La2Ir3AgGa4 (P-4m2), neutral Ga vacancy (site 2 of 3), 30-atom cell; r²SCAN+rVV10; electronic DOS in a window of about ±0.4 eV centered on the Fermi energy: 0.601 states/eV per atom
tetragonal Fe3CoPt4(110) surface (P4/mmm, no. 123), slab thickness = 9.5 Å; r2SCAN; E_vac − EF: 4.90 eV
tetragonal U2Ni2Sn(100) surface (P4/mbm, no. 127), slab thickness = 6.7 Å; PET-OMat-S (machine-learned potential); surface energy: 1.53 J m-2
Ti10PtSb5 (I422), neutral Ti vacancy (6-fold site), 32-atom cell; r2SCAN; average outward displacement of the defect's nearest neighbors: -0.121 angstrom; largest host-atom relaxation distance: 0.190 angstrom
SrMgPt2Sn (I-4m2), (100) surface, 6.5 Å film; PBEsol; electronic DOS in a window of about ±0.2 eV centered on the Fermi energy: 0.515 states/eV per atom
trigonal Ga3Al2SbN3As3(10-10) surface (P31m, no. 157), slab thickness = 15.4 Å; HSEsol; E_vac − E_VBM: 4.73 eV
MgYAl (P63/mmc), (10-10) surface, 8.7 Å film; HSEsol; E_vac − EF: 3.64 eV
cubic MgSc3O (Pm-3m, no. 221), neutral oxygen monovacancy, 40-atom host supercell, chemical potentials taken from the elemental phases; HSE06 (remark: doubtful: it includes the strain energy of another functional's geometry); defect formation energy: 6.79 eV